Calculated properties

With r2SCAN meta-GGA, we obtain for SrLaIr2Ge4 [Amm2] an absorption of a small sphere in water (400 to 700 nm) of 21 μm²/μm³ and an absorption of a small sphere in water (700 to 1350 nm) of 7.4 μm²/μm³.

With r2SCAN meta-GGA, we obtain for Ca2MgPt4Ge3 [P-4m2] an absorption of a small sphere in water (400 to 700 nm) of 27 μm²/μm³ and an absorption of a small sphere in water (700 to 1350 nm) of 6.5 μm²/μm³.

With r2SCAN meta-GGA, we obtain for LaScSi [P4/nmm] an absorption of a small sphere in water (400 to 700 nm) of 14 μm²/μm³ and an absorption of a small sphere in water (700 to 1350 nm) of 5.3 μm²/μm³.

With r2SCAN meta-GGA, we obtain for Ca2Pt2P [C2/c] an absorption of a small sphere in water (400 to 700 nm) of 17 μm²/μm³ and an absorption of a small sphere in water (700 to 1350 nm) of 5.6 μm²/μm³.